Task: estimate the transition-state theory on rev-vdW-DF2//r2SCAN+rVV10 (no better than guessing on published processes) result for the initial uptake of methoxo(methyl)bis(methylcyclopentadienyl)hafnium after the inhibitor bis(dimethylamino)dimethylsilane (100 Pa; a layer with a one-molecule gap in each cell wherever it stays) on bare Cu(111) versus amorphous SiO2 with 4.1 OH per nm² (precursor at 10 Pa) (remark: this method missed its lab check on sticking probabilities; first steps on ideal surfaces, not a film's selectivity; one patch of a glass that a learned potential made; the limits are for a further step that takes 1 s or no time; the reference surface relaxed to a lower form; the slab has a lower form; this approach missed its lab check on selectivity; uptake on Cu(111) may be too high; uptake on SiO2 may be too high).
Answer: lower estimate of log10 of the relative uptake rate, Cu(111) vs. SiO2, at T = 150 °C -3.3, lower estimate of log10 of the relative uptake rate, Cu(111) vs. SiO2, at T = 250 °C -2.6, log10(uptake rate on Cu(111) / uptake rate on SiO2) at 150 °C, upper limit 4.9 and log10(uptake rate on Cu(111) / uptake rate on SiO2) at 250 °C, upper limit 4.1